Computed values

According to rev-vdW-DF2, CH₃ adsorbed on CH-precovered Ru(0001) with 13.8 CH per nm² (in-plane cell area 1.02 nm²) has a shortest adsorbate-to-substrate C–Ru bond distance of 2.23 angstrom and a longest C-H bond length in the adsorbate of 1.10 angstrom.